{"formula": "C26H20B2Cl2N4O4", "sg": "#2", "xc": "r²SCAN+rVV10", "electrons per atom (filled shells, C 2p)": 2.8, "band centre from the valence band top (filled shells, C 2p) [eV]": -4.68, "electrons per atom (filled shells, H 1s)": 0.6, "band centre from the valence band top (filled shells, H 1s) [eV]": -5.70, "electrons per atom (filled shells, B 2p)": 1.3, "band centre from the valence band top (filled shells, B 2p) [eV]": -4.32}
{"formula": "KZnPuBr6", "sg": "P-31c", "xc": "r²SCAN+U", "electrons per atom (filled shells, K 3p)": 6.0, "band centre from the valence band top (filled shells, K 3p) [eV]": -12.78, "electrons per atom (filled shells, Zn 3d)": 10, "band centre from the valence band top (filled shells, Zn 3d) [eV]": -6.19, "electrons per atom (filled shells, Pu 6d)": 1.8, "electrons per atom (filled shells, Pu 5f)": 5.2}
{"formula": "LuNi2B2", "sg": "#15", "xc": "DFT-r2SCAN", "electrons per atom (filled shells, Lu 5d)": 2.1, "band centre from the Fermi level (filled shells, Lu 5d) [eV]": -3.43, "electrons per atom (filled shells, Lu 4f)": 14, "band centre from the Fermi level (filled shells, Lu 4f) [eV]": -4.80, "electrons per atom (filled shells, Ni 3d)": 8.7, "band centre from the Fermi level (filled shells, Ni 3d) [eV]": -2.84}
{"formula": "Ba4GaSn3", "sg": "#25", "xc": "DFT-r2SCAN", "electrons per atom (filled shells, Ba 5p)": 6.0, "band centre from the Fermi level (filled shells, Ba 5p) [eV]": -14.18, "electrons per atom (filled shells, Ga 4s)": 1.5, "band centre from the Fermi level (filled shells, Ga 4s) [eV]": -5.58, "electrons per atom (filled shells, Ga 4p)": 2.7, "band centre from the Fermi level (filled shells, Ga 4p) [eV]": -1.40}
{"formula": "BiGaAlSe4", "sg": "P4/nnc", "xc": "r²SCAN+rVV10", "electrons per atom (filled shells, Ga 4p)": 1.7, "electrons per atom (filled shells, Al 3p)": 1.7, "electrons per atom (filled shells, Se 4p)": 4.5, "band centre from the valence band top (filled shells, Se 4p) [eV]": -2.11}
{"formula": "potassium hexafluorobismuthate(V)", "sg": "#132", "xc": "DFT-r2SCAN", "electrons per atom (filled shells, F 2p)": 5.6, "band centre from the valence band top (filled shells, F 2p) [eV]": -0.97}
{"formula": "Mo2Fe6P3", "sg": "#59", "xc": "DFT-r2SCAN", "electrons per atom (filled shells, Mo 4d)": 5.5, "band centre from the Fermi level (filled shells, Mo 4d) [eV]": -3.04, "electrons per atom (filled shells, Fe 3d)": 6.8, "band centre from the Fermi level (filled shells, Fe 3d) [eV]": -2.83, "electrons per atom (filled shells, P 3p)": 3.7, "band centre from the Fermi level (filled shells, P 3p) [eV]": -5.85}
{"formula": "RhCuGa2", "sg": "#67", "xc": "DFT-r2SCAN", "electrons per atom (filled shells, Rh 4d)": 8.4, "band centre from the Fermi level (filled shells, Rh 4d) [eV]": -3.32, "electrons per atom (filled shells, Cu 3d)": 9.7, "band centre from the Fermi level (filled shells, Cu 3d) [eV]": -3.80, "electrons per atom (filled shells, Ga 4s)": 1.1, "band centre from the Fermi level (filled shells, Ga 4s) [eV]": -7.69}
{"formula": "Pd8Au2In", "sg": "#12", "xc": "DFT-r2SCAN", "electrons per atom (filled shells, Pd 4d)": 9.4, "band centre from the Fermi level (filled shells, Pd 4d) [eV]": -2.28, "electrons per atom (filled shells, Au 5d)": 9.7, "band centre from the Fermi level (filled shells, Au 5d) [eV]": -3.95, "electrons per atom (filled shells, In 5s)": 1.1, "band centre from the Fermi level (filled shells, In 5s) [eV]": -6.32}
{"formula": "YIr6Si4", "sg": "#187", "xc": "DFT-r2SCAN", "electrons per atom (filled shells, Y 4d)": 2.1, "band centre from the Fermi level (filled shells, Y 4d) [eV]": -3.37, "electrons per atom (filled shells, Ir 5d)": 8.1, "band centre from the Fermi level (filled shells, Ir 5d) [eV]": -3.59, "electrons per atom (filled shells, Si 3p)": 2.8, "band centre from the Fermi level (filled shells, Si 3p) [eV]": -5.06}
{"formula": "K8HI4Br3", "sg": "#166", "xc": "r²SCAN+rVV10", "electrons per atom (filled shells, K 3p)": 6.0, "band centre from the valence band top (filled shells, K 3p) [eV]": -13.08, "electrons per atom (filled shells, H 1s)": 1.6, "band centre from the valence band top (filled shells, H 1s) [eV]": -0.03, "electrons per atom (filled shells, I 5p)": 5.7, "band centre from the valence band top (filled shells, I 5p) [eV]": -1.39}
{"formula": "LiAc2FeO6", "sg": "#225", "xc": "r²SCAN+U", "electrons per atom (filled shells, O 2p)": 4.8, "band centre from the valence band top (filled shells, O 2p) [eV]": -1.94}
{"formula": "BaMnF4", "sg": "I4/mcm", "xc": "r²SCAN+U", "electrons per atom (filled shells, Ba 5p)": 5.9, "band centre from the valence band top (filled shells, Ba 5p) [eV]": -10.89, "electrons per atom (filled shells, Mn 3d)": 5.1, "band centre from the valence band top (filled shells, Mn 3d) [eV]": -2.50, "electrons per atom (filled shells, F 2p)": 5.8, "band centre from the valence band top (filled shells, F 2p) [eV]": -3.97}
{"formula": "K2AgAuO4", "sg": "Amm2", "xc": "DFT-r2SCAN", "electrons per atom (filled shells, O 2p)": 5.0, "band centre from the valence band top (filled shells, O 2p) [eV]": -2.52}
{"formula": "Cd3Zn2TeSe4", "sg": "Imm2", "xc": "r²SCAN+rVV10", "electrons per atom (filled shells, Te 5p)": 5.1, "band centre from the valence band top (filled shells, Te 5p) [eV]": -2.06, "electrons per atom (filled shells, Se 4p)": 5.2, "band centre from the valence band top (filled shells, Se 4p) [eV]": -2.77}
{"formula": "Ti2MnCoIr2Ga2", "sg": "P-4m2", "xc": "DFT-r2SCAN", "electrons per atom (filled shells, Ir 5d)": 8.0, "band centre from the Fermi level (filled shells, Ir 5d) [eV]": -3.53, "electrons per atom (filled shells, Ga 4s)": 1.2, "band centre from the Fermi level (filled shells, Ga 4s) [eV]": -7.95, "electrons per atom (filled shells, Ga 4p)": 2.7, "band centre from the Fermi level (filled shells, Ga 4p) [eV]": -3.99}